DFT results

α-cristobalite SiO2(101) with 4.9 Si-CH3 per nm², band of the symmetric C-H stretch of CH3 bonded to Si (8 modes per cell), supercell cross-section 1.6 nm² by r²SCAN+rVV10 (remark: not checked against measurements) → IR intensity per cell with the field normal to the surface 11 km/mol
silicon (100)-(2×1) surface with one OH group and one hydrogen atom per dimer and the groups lined up on one side of the row, band of the Mo-O stretch of O bonded to Mo and Si (mixed with the Si-O stretch of O bonded to Mo and Si; motion of the slab's own bonds; one mode per cell) at the reacting site after the step O-H* + MoO2Cl2 → O-MoO2Cl* + HCl, supercell cross-section 1.2 nm² by PBEsol (remark: not checked against measurements; the product may have lower forms; rough, from few k-points) → integrated IR absorption intensity per cell, summed over both in-plane polarisations 31 km/mol
(0001)-oriented β-Si3N4 with 6.0 NH2 and 6.0 NH surface species per nm², band of the bend of NH bonded to two Si (mixed with the umbrella of CH3 bonded to Si; one mode per cell) at the reacting site after the step N-H* + SiMe3(NMe2) → N-SiMe2(NMe2)* + CH4, supercell cross-section 1.5 nm² by rev-vdW-DF2 (remark: not checked against measurements; the product may have lower forms) → IR intensity per cell with the field normal to the surface 75 km/mol